DFT results

Calculations on the hydrolysis of the Si-Si bond in Si(OH)3-SiF3 (a cluster model of silicon) in aqueous solution (pure water, 3 explicit water molecules added, via the associative pathway) with r2SCAN-D4/SMD//B3LYP-D4 (remark: this method missed its lab check) yield a Gibbs energy of the product complex relative to the separated reactants (25 °C) of -110.6 kJ/mol.